Computed values

Formula  Case  Theory  Remark  Log10 of the total one-step unimolecular decomposition rate in s⁻¹ (400 °C)
gaseous Hf(N(CH3)2)4  10 Pa in 100 Pa of N2  unimolecular rate theory on PBE0-D3(BJ)  the same calculation in ωB97M-V missed its lab check on main-group rates  -0.5